Calculated properties

| crystal | symmetry | system | functional | result |
|---|---|---|---|---|
| Ba2Sr6LaAsS8 | P42/mnm | neutral S vacancy, S-rich | r²SCAN+rVV10 | defect formation energy 5.2 eV |
| tetragonal lanthanum copper oxysulfide (LaCuOS) | P4/nmm, no. 129 | - | r2SCAN meta-GGA | net moment 0.0 μB/atom |
| tetragonal Ag2BeS4Sn(001) slab | I-42m, no. 121 | - | r2SCAN meta-GGA | surface energy 0.5 J/m2 |
| trigonal B12KNa5Si4 | P3m1, no. 156 | - | HSE06 hybrid DFT | computed least direct gap 1.59 eV |
| orthorhombic MoNiPd(021) slab | Pmmn, no. 59 | spin-unpolarized | r2SCAN meta-GGA | work function 4.8 eV |
| rhombohedral O7PbTi3 | R-3, no. 148 | - | r2SCAN meta-GGA | energy of formation -2.9 eV/atom |
| monoclinic Ac3C4Ir(20-1) slab | C2/m, no. 12 | - | r²SCAN+rVV10 | work function 3.2 eV |
| tetragonal Co2InTh2 | P4/mbm, no. 127 | - | DFT (PBEsol) | net moment 0.0 μB/atom |